tetragonal TmZnSn₂ (P4/nmm) | r2SCAN meta-GGA | heat of formation: -0.44 eV atom⁻¹
orthorhombic Sc₂SiSe (Cmcm) | r2SCAN meta-GGA | heat of formation: -1.37 eV atom⁻¹
tetragonal SrSmCoO₄ (I4mm) | r2SCANh | heat of formation: -2.75 eV atom⁻¹
ScTe (P63/mmc) | r2SCAN+rVV10 | heat of formation: -1.34 eV atom⁻¹
Na2(C3H6O4SCl)2·H2O (C2/c) | r2SCAN+rVV10 | heat of formation: -0.84 eV atom⁻¹
orthorhombic Sr₂PtAs₂ (Immm) | r2SCAN meta-GGA | heat of formation: -1.18 eV atom⁻¹
tetragonal Cs₃OsO₄ (I4/mmm) | r2SCAN meta-GGA | heat of formation: -1.50 eV atom⁻¹
cubic MgIr₇ (Fm3̄m) | r2SCAN meta-GGA | heat of formation: -0.15 eV atom⁻¹
tetragonal MgHg₄Te₅ (I4̄m2) | r2SCAN meta-GGA | heat of formation: -0.37 eV atom⁻¹
rhombohedral GeSb₂Te₄ (R3m) | HSE06+D3 | heat of formation: -0.11 eV atom⁻¹; vs experiment: GeSb2Te4 (phase not stated): formation enthalpy = -92 kJ/mol
monoclinic Hg₂BeTe₃ (Cc) | r2SCAN meta-GGA | heat of formation: -0.27 eV atom⁻¹
orthorhombic Ca₂GaPN₄ (Pmn2₁) | r2SCAN meta-GGA | heat of formation: -0.95 eV atom⁻¹
monoclinic YCuTe₂ (P2/m) | r2SCAN+rVV10 | heat of formation: -1.05 eV atom⁻¹
CaZn2As2 (P-3m1) | HSE06 hybrid DFT | heat of formation: -0.78 eV atom⁻¹
tetragonal TiVCu (P4/nmm) | r2SCAN meta-GGA | heat of formation: -0.10 eV atom⁻¹
tetragonal NbTe₄ (P4/mcc) | r2SCAN+rVV10 | heat of formation: -0.37 eV atom⁻¹
orthorhombic Ca₄Cu₃Ga (Pmm2) | DFT (PBEsol) | heat of formation: -0.18 eV atom⁻¹
NdRu3B2 (P6/mmm) | r2SCAN meta-GGA | heat of formation: -0.45 eV atom⁻¹
monoclinic CaLaCrVO₆ (Pc) | r2SCAN meta-GGA | heat of formation: -3.09 eV atom⁻¹
monoclinic Mg₃TcN₄ (P2/c) | r2SCAN meta-GGA | heat of formation: -0.66 eV atom⁻¹
monoclinic Ba₆Pt₂Zn (C2/m) | r2SCAN meta-GGA | heat of formation: -0.44 eV atom⁻¹
orthorhombic MgCuIn₂ (Cmcm) | r2SCAN+rVV10 | heat of formation: -0.09 eV atom⁻¹
orthorhombic Pr₃SbTe₂ (Immm) | r2SCAN+rVV10 | heat of formation: -1.66 eV atom⁻¹
tetragonal HfGe₂O₆ (P4₂/mnm) | r2SCAN meta-GGA | heat of formation: -2.39 eV atom⁻¹
monoclinic Ba₁₁Mg₈Bi₁₄ (C2/m) | r2SCAN meta-GGA | heat of formation: -0.93 eV atom⁻¹
orthorhombic Sr₃Ga₄O₉ (Cmm2) | HSE06 hybrid DFT | heat of formation: -2.40 eV atom⁻¹
tetragonal Ce₃ZrO₈ (P4/mmm) | HSE06 hybrid DFT | heat of formation: -3.45 eV atom⁻¹
tetragonal CeCr₂Si₂C (P4/mmm) | r2SCAN meta-GGA | heat of formation: -0.44 eV atom⁻¹
monoclinic SrZnF₄ (C2/c) | HSE06 hybrid DFT | heat of formation: -3.24 eV atom⁻¹
Nd3TlC (Pm-3m) | r2SCAN meta-GGA | heat of formation: -0.42 eV atom⁻¹
tetragonal MgGa₂Te₄ (I4̄) | HSE06 hybrid DFT | heat of formation: -0.61 eV atom⁻¹
cubic Ni₇Ge (Fm3̄m) | DFT (PBEsol) | heat of formation: -0.15 eV atom⁻¹